DFT results

Within r2SCAN, recoil-free γ-ray resonance absorption by antimony-121 in CaPd9Sb2 (space group No. 123) is found to have an isomer shift (IS) at the Sb site relative to InSb of 0.47 mm/s, an eQV_zz(Sb) of 0.51 mm/s, an electric field gradient (EFG) V_zz at antimony nuclei of -1.17 ×10²¹ V/m² and an electric field gradient asymmetry η at the antimony nucleus of 0.00.